Computed values

Crystal & Space group & System & Functional & Remark & Result \\
\hline
Al$_5$As$_3$Se$_3$ & Pmm2, No. 25 & - & SCAN+rVV10 & doubtful: it includes the strain energy of another functional's geometry & E$_{form}$ -0.75 eV atom⁻¹ \\
CuInSn & R$\bar{3}$m, No. 166 & - & DFT-r2SCAN & - & density of states within about 0.2 eV of the Fermi energy 0.355 states/eV per atom \\
Cu$_4$NpO$_5$ & I4/m, No. 87 & - & DFT-PBEsol & - & bulk modulus B 158 GPa \\
Nb2S5 & Pmma & - & MACE-MPA-0 (machine-learned potential) & without LO-TO splitting & highest phonon wavenumber at q = 0 (without LO–TO splitting) 365 cm⁻¹ \\
3R-NbS$_2$ & - & +3% uniaxial strain along [11-20] & r²SCAN+D3(BJ) & doubtful: the average over energy may be far from the value at the Fermi level itself, and can even change the other way & density of states within about 0.2 eV of the Fermi energy 0.911 states/eV per atom \\
A15 Nb$_3$Si & - & +2.4% uniaxial strain along [001], other dimensions held & DFT-PBEsol & doubtful & total energy per atom referenced to zero strain 8.485 meV per atom \\
Cu4SnGeTe6 & Cm & +0.5% uniaxial strain along [010] & BEEF-vdW & - & computed band gap 0.00 eV \\
W$_2$Pt$_4$Ni$_3$ & C2/m, No. 12 & - & DFT-r2SCAN & - & E$_{form}$ -0.25 eV atom⁻¹ \\